According to PBEsol+DMFT, CaMn$_2$NAs (space group Cmcm, #63) has a largest long-lived d-shell local moment in the paramagnetic state of 4.344 μB and a highest instantaneous on-site magnetic moment of the d electrons of 4.420 μB. At the SevenNet-l3i5 (machine-learned potential) level, CoNiCu2 (space group P3m1) shows a bulk elastic modulus of 179 GPa. At the MS1 level, a (100)-oriented SrCuAsF surface (space group P4/nmm, #129) (film 10.2 angstroms in thickness) (remark: doubtful: it includes the strain energy of another functional's geometry) shows a surface energy γ of 0.6 J m-2. According to PBEsol, the (010) face of tungsten diphosphide (WP$_2$) (space group C2/m, #12) (film 7.9 angstroms in thickness) has a work function of 4.9 eV. According to SevenNet-l3i5 (machine-learned potential), a neutral missing B atom in MgNi$_3$B (space group Pm-3m, #221) (relative to the pure elements, supercell of 35 atoms) has an E$_f$ of 0.3 eV. At the LDA level, a (100)-oriented CuSbTe surface (space group Pnma, #62) (film 12.8 angstroms in thickness) (remark: doubtful: it includes the strain energy of another functional's geometry) shows a surface energy γ of 0.5 J m-2. At the HSE06 level, neutral H at an interstitial site in Y$_{10}$Sn$_3$As$_3$ (space group P-62m, #189) (32-atom supercell) shows a D(E) averaged from about 0.4 eV below to about 0.4 eV above E$_F$ of 0.538 states/eV per atom. At the r2SCAN level, a neutral Ta vacancy in TiTa2AlC2 (space group P63/mmc) (48-atom cell) shows a D(E) averaged from about 0.4 eV below to about 0.4 eV above E$_F$ of 0.291 states/eV per atom. At the HSE06 level, a neutral Sc interstitial in Ca2ScAg3 (space group P4/mmm) (24-atom cell, from the pure elements) (remark: doubtful: it includes the strain energy of another functional's geometry) shows an E$_f$ of 3.2 eV. According to PET-MAD-S 1.6 (machine-learned potential), a neutral As vacancy (site 2 of 2) in In2Al2NAs3 (space group Amm2) (32-atom cell, from the pure elements) has an E$_f$ of 1.5 eV. According to optB88-vdW, Cu2ZnSiS3Se (space group Ama2) has a calculated energy gap of 0.9 eV. According to LAK, TiCu$_2$Ag$_2$Al (space group Amm2, #38) (remark: doubtful: it includes the strain energy of another functional's geometry) has a TiCu$_4$Al–TiAg$_4$Al mixing energy (Cmmm endmembers as reference) of 44.19 meV/atom. At the HSE06 level, a (11-20)-oriented HfZr$_2$MoC$_4$ surface (space group R3m, #160) (film 6.5 angstroms in thickness) shows a D(E) averaged from about 0.2 eV below to about 0.2 eV above E$_F$ of 0.258 states/eV per atom. According to r²SCAN+D3(BJ), P substituting for Sb (site 2 of 3) in BiSb3Se4Te2 (space group P1) (1 in 9) has an energy of substitution of 0.8 eV. According to HSE06, a P-on-S substitution in Cu$_3$NbS$_2$Te$_2$ (space group Cmm2, #35) (site fraction 1/8) has a calculated largest spacing between adjacent energy levels near the Fermi level of 1.594 eV and a calculated occupied-unoccupied gap of 0.000 eV. According to optB86b-vdW, a (001)-oriented YAgS$_2$ surface (space group P-42$_1$m, #113) (film 12.2 angstroms in thickness) has an electron affinity of 3.7 eV.